Crystal & System & Theory & Remark & ¹⁷O C_Q [MHz] & Electric-field-gradient (EFG) asymmetry η \\
\hline
low-density a-InGaZnO$_{4}$ (ρ = 5.53 g/cm³) & O atom (of a hydroxyl; neighbours Ga at 1.88 Å (which has 4 O), In at 2.18 Å (5 O); H at 0.988 Å; 0.99 Å from the defect) at interstitial H (charge +1; as a hydroxyl; nearest metals Ga at 2.3 Å, In at 2.8 Å, In at 2.9 Å, In at 3.2 Å and In at 3.3 Å) & HSE06 on r²SCAN geometries & such values missed their lab check; a learned potential made the glass & 7.48 & 0.42 \\